First-principles data

In3Te2 (No. 166) / PET-MAD-S 1.6 (machine-learned potential) / compression modulus: 31 GPa
Be2CuGaTe4 (No. 121) / PBEsol / compression modulus: 58 GPa